ordered Cd$_{0.5}$Zn$_{0.5}$O (space group Pmn2$_{1}$, #31) by GGA-PBE → calculated energy gap between occupied and unoccupied states 0.145 eV
zinc blende beryllium sulfide (space group F-43m, #216) by GGA-PBE → average high-frequency dielectric constant 5.245, long-wavelength index of refraction (isotropic average) 2.290, optical birefringence (extraordinary minus ordinary) 0.000